Calculated properties

We ran r2SCAN meta-GGA on an In atom (with a share of the trapped electrons; neighbours O at 2.13, 2.19, 2.21 and 2.24 Å; nearest metal In at 2.80 Å; 3.03 Å from the defect) at interstitial H (charge -1; as a hydroxyl; nearest metals Zn at 2.3 Å, In at 2.4 Å, In at 2.5 Å, In at 3.0 Å and In at 3.2 Å) in amorphous multicomponent oxide with In, Ga and Zn cations in a mole ratio of 3:1:1 (remark: a learned potential made the glass; it may ionize in a larger cell; metals trap two of the electrons, and in HSE06 such forms are almost never as stable as charge +1) and found that its s-electron gain inside the atomic sphere vs. the same atom with no defect is 0.08.
We ran r2SCAN meta-GGA on a Ga atom (with a share of the trapped electrons; neighbours O at 1.82, 1.92 and 2.02 Å; nearest metal Ga at 2.56 Å; 1.54 Å from the defect) at an O vacancy (charge 0; the missing O was bonded to 3 Ga; nearest metals Ga at 1.5 Å, Ga at 1.8 Å, Ga at 2.4 Å, Ga at 2.9 Å and In at 3.6 Å) in amorphous In-Ga oxide (In:Ga = 1:5) (remark: a learned potential made the glass) and found that its s-electron gain inside the atomic sphere vs. the same atom with no defect is 0.10.
When an In atom (with a share of the trapped electrons; neighbours O at 2.11, 2.25 and 2.30 Å; nearest metal Zn at 2.88 Å; 2.44 Å from the defect) at interstitial H (charge -1; as a hydroxyl; nearest metals Zn at 2.3 Å, In at 2.4 Å, Zn at 2.5 Å, Zn at 2.6 Å and In at 3.1 Å) in In-Zn-O in the amorphous phase (In:Zn at. ratio 1:2) is calculated with r2SCAN meta-GGA (remark: a learned potential made the glass; it may ionize in a larger cell; metals trap two of the electrons, and in HSE06 such forms are almost never as stable as charge +1; includes a lasting rearrangement of the glass), the s-electron gain inside the atomic sphere vs. the same atom with no defect is 0.26.
When a Ga atom (with a share of the trapped electrons; neighbours O at 1.87, 1.88 and 1.91 Å; nearest metal Ga at 2.70 Å; 1.58 Å from the defect) at an O vacancy (charge 0; the missing O was bonded to 1 In and 2 Ga; nearest metals Ga at 1.5 Å, Ga at 1.6 Å, In at 2.3 Å, Zn at 2.9 Å and Zn at 2.9 Å) in amorphous multicomponent oxide with In, Ga and Zn cations in a mole ratio of 1:2:1 is calculated with r2SCAN meta-GGA (remark: a learned potential made the glass), the s-electron gain inside the atomic sphere vs. the same atom with no defect is 0.06.
We ran r2SCAN meta-GGA on a Ga atom (with a share of the trapped electrons; neighbours O at 1.92, 1.95 and 1.97 Å; H at 1.95 Å; nearest metal Ga at 2.48 Å; 1.46 Å from the defect) at an O vacancy holding one H (charge -1; as H on metal; the missing O was bonded to 3 Ga; nearest metals Ga at 1.5 Å, Ga at 1.8 Å, Ga at 2.2 Å, Ga at 3.3 Å and Ga at 3.4 Å) in amorphous Ga2O3 (remark: a learned potential made the glass; metals trap two of the electrons) and found that its s-electron gain inside the atomic sphere vs. the same atom with no defect is 0.10.
When a Zn atom (with a share of the trapped electrons; neighbours O at 2.00, 2.04 and 2.09 Å; nearest metal Ga at 2.37 Å; 5.36 Å from the defect) at an O vacancy holding one H (charge -1; as H on metal; the missing O was bonded to 2 Ga and 2 Zn; nearest metals Zn at 1.8 Å, Zn at 2.2 Å, Ga at 2.7 Å, Ga at 3.1 Å and Ga at 3.4 Å) in amorphous multicomponent oxide with In, Ga and Zn cations in a mole ratio of 1:3:6 is calculated with r2SCAN meta-GGA (remark: a learned potential made the glass; it may ionize in a larger cell; metals trap two of the electrons, and in HSE06 such forms are almost never as stable as charge +1), the s-electron gain inside the atomic sphere vs. the same atom with no defect is 0.10.
When an In atom (with a share of the trapped electrons; neighbours O at 2.17, 2.21, 2.23 and 2.28 Å; nearest metal In at 2.85 Å; 1.71 Å from the defect) at an O vacancy (charge 0; the missing O was bonded to 3 In and 1 Ga; nearest metals In at 1.7 Å, In at 2.3 Å, Ga at 2.5 Å, Ga at 2.8 Å and In at 2.8 Å) in amorphous multicomponent oxide with In, Ga and Zn cations in a mole ratio of 2:3:1 is calculated with r2SCAN meta-GGA (remark: a learned potential made the glass), the s-electron gain inside the atomic sphere vs. the same atom with no defect is 0.16.
We ran r2SCAN meta-GGA on an In atom (with a share of the trapped electrons; neighbours O at 2.17, 2.22, 2.22, 2.25 and 2.64 Å; nearest metal In at 2.83 Å; 5.46 Å from the defect) at interstitial H (charge -1; as a hydroxyl; nearest metals Zn at 2.4 Å, In at 2.6 Å, In at 2.7 Å, Zn at 2.8 Å and In at 2.9 Å) in amorphous In-Zn oxide (In:Zn = 2:1) (remark: a learned potential made the glass; it may ionize in a larger cell; metals trap two of the electrons, and in HSE06 such forms are almost never as stable as charge +1; includes a lasting rearrangement of the glass) and found that its s-electron gain inside the atomic sphere vs. the same atom with no defect is 0.09.
When a Ga atom (with a share of the trapped electrons; neighbours O at 1.84, 1.91 and 1.97 Å; nearest metal Ga at 2.48 Å; 2.69 Å from the defect) at interstitial H (charge -1; as a hydroxyl; nearest metals Ga at 2.4 Å, Ga at 2.5 Å, Ga at 2.5 Å, Ga at 2.7 Å and Ga at 2.9 Å) in Ga-Zn-O in the amorphous phase (Ga:Zn at. ratio 5:1) is calculated with r2SCAN meta-GGA (remark: a learned potential made the glass; metals trap two of the electrons; includes a lasting rearrangement of the glass), the s-electron gain inside the atomic sphere vs. the same atom with no defect is 0.08.
We ran r2SCAN meta-GGA on an In atom (with a share of the trapped electrons; neighbours O at 2.14, 2.18, 2.26 and 2.41 Å; nearest metal In at 2.93 Å; 2.09 Å from the defect) at an O vacancy (charge 0; the missing O was bonded to 2 In and 1 Zn; nearest metals In at 2.0 Å, In at 2.1 Å, Zn at 2.6 Å, Zn at 2.8 Å and Zn at 3.4 Å) in In-Zn-O in the amorphous phase (In:Zn at. ratio 1:3) (remark: a learned potential made the glass; it may ionize in a larger cell) and found that its s-electron gain inside the atomic sphere vs. the same atom with no defect is 0.12.
We ran r2SCAN meta-GGA on a Ga atom (with a share of the trapped electrons; neighbours O at 1.96, 2.05, 2.05 and 2.16 Å; nearest metal Ga at 2.88 Å; 1.78 Å from the defect) at an O vacancy (charge 0; the missing O was bonded to 1 In and 2 Ga; nearest metals Ga at 1.8 Å, In at 1.8 Å, Ga at 2.6 Å, Ga at 3.3 Å and Ga at 3.3 Å) in amorphous multicomponent oxide with In, Ga and Zn cations in a mole ratio of 1:4:1 (remark: a learned potential made the glass) and found that its s-electron gain inside the atomic sphere vs. the same atom with no defect is 0.11.
When an In atom (with a share of the trapped electrons; neighbours O at 2.10, 2.15 and 2.24 Å; nearest metal In at 2.95 Å; 3.26 Å from the defect) at interstitial H (charge -1; as a hydroxyl; nearest metals Ga at 2.3 Å, In at 2.7 Å, In at 2.8 Å, In at 2.9 Å and In at 3.1 Å) in In-Ga-O in the amorphous phase (In:Ga at. ratio 3:1) is calculated with r2SCAN meta-GGA (remark: a learned potential made the glass; metals trap two of the electrons, and in HSE06 such forms are almost never as stable as charge +1; includes a lasting rearrangement of the glass), the s-electron gain inside the atomic sphere vs. the same atom with no defect is 0.14.
When a Ga atom (with a share of the trapped electrons; neighbours O at 1.89, 1.90 and 1.99 Å; nearest metal Zn at 2.43 Å; 3.12 Å from the defect) at interstitial H (charge -1; as a hydroxyl; nearest metals Ga at 2.4 Å, Zn at 2.7 Å, Ga at 2.8 Å, Ga at 3.0 Å and Ga at 3.0 Å) in Ga-Zn-O in the amorphous phase (Ga:Zn at. ratio 2:1) is calculated with r2SCAN meta-GGA (remark: a learned potential made the glass; metals trap two of the electrons), the s-electron gain inside the atomic sphere vs. the same atom with no defect is 0.11.
When a Zn atom (with a share of the trapped electrons; neighbours O at 1.97, 2.00 and 2.01 Å; nearest metal In at 2.65 Å; 2.88 Å from the defect) at an O vacancy holding one H (charge -1; as H on metal; the missing O was bonded to 1 Ga and 3 Zn; nearest metals Ga at 1.8 Å, Zn at 1.9 Å, Zn at 2.5 Å, Zn at 2.9 Å and Zn at 3.3 Å) in amorphous In-Ga-Zn oxide (In:Ga:Zn = 2:1:3) is calculated with r2SCAN meta-GGA (remark: a learned potential made the glass; it may ionize in a larger cell; metals trap two of the electrons, and in HSE06 such forms are almost never as stable as charge +1), the s-electron gain inside the atomic sphere vs. the same atom with no defect is 0.07.